DFT results

Ag_Zn⁰ (site 2 of 4) in AgZn7Ga4 (P-3m1, no. 164) (48-atom cell) was studied in r2SCAN, where its near-Fermi-level density of states (DOS, window half-width ≈ 0.4 eV) equals 0.304 states/eV per atom.
Co_i⁰ in SrCo2GeP (I4mm, no. 107) (25-atom cell) was studied in SG4, where its near-Fermi-level density of states (DOS, window half-width ≈ 0.4 eV) equals 0.637 states/eV per atom.